Mg1 S2 Zn1 (Pnma, No. 62) / mBEEF / computed band gap 3.45 eV
Ru3CuAl4 (P4/mmm), neutral O interstitial, 32-atom cell, from the pure elements / GGA-PBEsol / formation energy -0.92 eV
ZrFeNi4 (F-43m), Pt substituting for Ni, 1 in 16 / GGA-PBEsol / substitution energy -0.45 eV
O1 Sn2 Ti6(0001) surface (P-3m1, No. 164), d_slab = 14.2 Å / r²SCAN / density of states within about 0.2 eV of the Fermi level 1.064 states/eV per atom
Ni3 Pt1 Sc4(11-20) surface (R-3m, No. 166), d_slab = 8.9 Å / HSE (remark: doubtful) / density of states within about 0.2 eV of the Fermi level 0.398 states/eV per atom
Au6Sn3Bi (Cmc21), (010) surface, 10.8 Å film / HISS / computed band gap 0.00 eV
YFeCrSi2 (I-4m2), (100) surface, 7.7 Å film / LDA / work function 4.44 eV
Ge1 Ir1(100) surface (Pnma, No. 62), d_slab = 13.9 Å / r²SCAN / work function 4.85 eV
Ba2TiTaO6 (Fm-3m), Hf substituting for Ta, 1 in 4 / WC / density of states within about 0.4 eV of the Fermi level 0.204 states/eV per atom
Al2 C3 Ta1 Ti4 (R3m, No. 160), chlorine incorporated on the carbon sublattice (site 3 of 3), substitution level 1/12 / N12 (remark: doubtful: it includes the strain energy of another functional's geometry) / substitution energy 1.42 eV
Ga1 Hf1 V1(100) surface (P4/nmm, No. 129), d_slab = 7.4 Å / r²SCAN / computed band gap 0.00 eV
Al2 Co1 F9 (P-3m1, No. 164), neutral aluminum vacancy, 36-atom host supercell / GGA-PBEsol / density of states within about 0.4 eV of the Fermi level 0.486 states/eV per atom / spin polarisation near the Fermi level -11.23 % / net spin moment of the cell 13.05 μB / largest spin moment on one atom 3.066 μB